DFT results

* orthorhombic Mg2ZnS2Se(110) slab (Cmc21), 6.0 Å thick: DFT-LDA ionization potential (IP) 6.47 eV